First-principles data

r2SCAN-L predicts that RaCd₂Sb₂ (space group P-3m1) (2 GPa) has an average volume per atom of 33 Å³/atom.
MS-PBEl predicts that HfTiMnNi (space group P4mm) has an average volume per atom of 14 Å³/atom.
r2SCAN predicts that Pt₂SnPb (space group P-6m2) has an average volume per atom of 21 Å³/atom.
MACE-MPA-0 (machine-learned potential) predicts that TiAuB (space group P-3m1) has an average volume per atom of 14 Å³/atom.